Simulation summary

* Zr6AlSb2 [P-62m], 121Sb Mössbauer spectrum: r²SCAN Sb isomer shift δ (vs. InSb) 2.22 mm/s, quadrupolar coupling constant at the Sb nucleus -1.71 mm/s, V_zz at the Sb nucleus 3.91 ×10²¹ V/m², EFG asymmetry parameter η at the Sb site 0.00
* Co3GaN [Pm-3m]: r²SCAN theoretical bandgap 0.0 eV
* HgRbSbSe3 [P21/c]: r2SCAN+rVV10 mean Bader charge on rubidium atoms 0.82 e, mean Bader charge on mercury atoms 0.33 e, mean Bader charge on antimony atoms 1.01 e, mean Bader charge on selenium atoms -0.72 e
* TiFe14Al [Cmmm]: r²SCAN average Bader volume per Ti atom 9.4 Å³, average Bader volume per Fe atom 12.5 Å³, average Bader volume per Al atom 8.2 Å³
* Sb5Se8 [F-43m]: r2SCAN+rVV10 real dielectric function ε_1(633 nm) 13, imaginary part of the dielectric constant at a wavelength of 633 nm 7.8
* C3H5N5O3Zn [Cc]: HSE theoretical lowest direct bandgap 6.29 eV, theoretical electronic band gap E_g with SOC included 6.24 eV
* CdF6HgNi [P-31c]: r2SCAN+U magnitude of the spin contribution to the nickel magnetic moment in the presence of SOC 1.75 Bohr magnetons
* AlCuNi2 [I4/mmm]: r²SCAN interband imaginary permittivity ε″ at 3 eV 9.0, interband imaginary permittivity ε″ at 5 eV 8.7
* RbMnThS3 [Cmcm]: r2SCAN+rVV10 4p orbital population per Rb atom (occupied states) 6.0, centroid of the occupied Rb 4p PDOS (E_F = 0) -12.48 eV, 3d orbital population per Mn atom (occupied states) 5.5, centroid of the occupied Mn 3d PDOS (E_F = 0) -3.36 eV, 6d orbital population per Th atom (occupied states) 2.5, 5f orbital population per Th atom (occupied states) 0.6
* Pb3AlF9·H2O [P-1]: r2SCAN shifted to the HSE06 gap with spin–orbit coupling direct absorption onset at α = 1 μm⁻¹ 5.78 eV, theoretical absorption onset energy minus bandgap 0.06 eV, direct absorption onset at α = 10 μm⁻¹ 6.14 eV, linear absorption coefficient (direct transitions, 589 nm) 0.00 per μm, limiting efficiency of a 0.5-micrometre-thick solar cell based on the direct absorption spectrum 0.0 %
* MnAg3Au4 [I4/mmm]: r²SCAN bulk modulus B 126 GPa
* RbHgV2Br8 [C2/m]: r2SCAN+U+rVV10 magnitude of the spin contribution to the mercury magnetic moment in the presence of SOC 0.35 Bohr magnetons, magnitude of the spin contribution to the vanadium magnetic moment in the presence of SOC 1.71 Bohr magnetons
* As4Mg [P21/c]: r²SCAN density-of-states mass of conduction electrons 0.58 m0, N_c at 300 K 1.1e+19 cm^-3, splitting between the lowest and second-lowest conduction bands 0.81 eV, effective mass of holes 0.38 m0, density-of-states mass m_d* for holes 0.38 m0, effective density of states in the valence band at 300 K 5.9e+18 cm^-3
* AmBr6Fr [R-3m]: HSE theoretical lowest direct bandgap 0.82 eV
* Ti5Ir [Cmmm]: r²SCAN Ti–Ir nearest-neighbor distance 2.71 angstrom, distance between nearest titanium atoms 2.74 angstrom
* Cl6HfNa2 [R-3]: r2SCAN+rVV10 V/N 25 Å3/atom